With rev-vdW-DF2, we obtain for SiH3SiH2 on F/Ir(111) at an F precoverage of 11.6 atoms/nm² (1.03 nm² cell) (remark: a bond is so stretched that an adsorbate may be little more than its pieces) a minimum bond length from adsorbed-species silicon to surface iridium of 2.37 Å, a minimum bond length from adsorbed-species hydrogen to surface iridium of 1.64 Å, a r_max(Si–H), adsorbate-internal bonds of 1.65 Å and a Si–Si bond distance in the adsorbate of 2.34 Å.
Calculations on surface-bound SiH2CH3 on IrSi (011) in the b < a < c axis setting, Si-terminated with rev-vdW-DF2 yield a minimum bond length from adsorbed-species silicon to surface iridium of 2.37 Å, a minimum bond length from adsorbed-species hydrogen to surface iridium of 1.71 Å, a C-H bond length of the adsorbed species of 1.10 Å, a C-Si bond length of the adsorbed species of 1.88 Å and a r_max(Si–H), adsorbate-internal bonds of 1.81 Å.